DFT-PBEsol gives PtPd3Te8 in P-3m1 a density of states within about 0.4 eV of the Fermi level of 0.466 states/eV per atom. HISS predicts that a H substitutional on N (H_N) in θ-TaN (site fraction 1/18) has a density of states within about 0.4 eV of the Fermi level of 0.164 states/eV per atom. DFT-HSE06 predicts that a neutral missing Hf atom (V_Hf) in HfAuAg in #107 (calculated in a cell of 27 atoms) has a density of states within about 0.4 eV of the Fermi level of 0.268 states/eV per atom. DFT-HSE06 gives an As substitutional on Nb (As_Nb) in AlB2-type NbB2 in #191 (site fraction 1/8) a density of states within about 0.4 eV of the Fermi level of 0.269 states/eV per atom. HISS gives a neutral Sn-on-Ni antisite (next to 4 Cu, 4 Ni and 4 Sn) in Ni3Cu3Sn2 in Pmmm (32-atom cell) a density of states within about 0.4 eV of the Fermi level of 0.281 states/eV per atom. DFT-HSE06 gives WZnAl2 in #139 a density of states within about 0.4 eV of the Fermi level of 0.053 states/eV per atom. optB88-vdW predicts that a neutral Mo-on-Nb antisite (site 2 of 2) in TaNb2MoS8 in Pmm2 (24-atom cell) has a density of states within about 0.4 eV of the Fermi level of 0.564 states/eV per atom. DFT-PBEsol gives a K substitutional on La (K_La) in Mg2LaAs2 in #164 (site fraction 1/9) a density of states within about 0.4 eV of the Fermi level of 0.325 states/eV per atom. HISS predicts that BaCaPb4 in #62 has a density of states within about 0.4 eV of the Fermi level of 0.379 states/eV per atom. HSE06+D3(BJ) predicts that an I substitutional on S (I_S) (site 6 of 7) in Nb2W2S7Se in #1 (site fraction 1/28) has a density of states within about 0.4 eV of the Fermi level of 0.315 states/eV per atom. r²SCAN+SOC gives a Te substitutional on P (Te_P) in Ti2PBi in #194 (site fraction 1/8) a density of states within about 0.4 eV of the Fermi level of 0.503 states/eV per atom. DFT-HSE06 gives a neutral Hf vacancy (site 2 of 3) in Hf5ZrC2N4 in P-3m1 (36-atom cell) a density of states within about 0.4 eV of the Fermi level of 0.189 states/eV per atom.